## In₂ZnSiO₄ (space group C2/m), +4.5% biaxial strain in the (001) plane
r²SCAN results
optical reflectivity at a wavelength of 589 nm: 44.80 %
index of refraction n for 589 nm light: 2.936
k at 589 nm: 2.405
index of refraction n for 193 nm light: 1.438
k at 193 nm: 0.875

## In₂GaTe₂S (space group P4mm), at 1 GPa
r2SCAN+D3(BJ) results
optical reflectivity at a wavelength of 589 nm: 32.66 %
index of refraction n for 589 nm light: 2.742
k at 589 nm: 1.512
index of refraction n for 193 nm light: 1.224
k at 193 nm: 2.140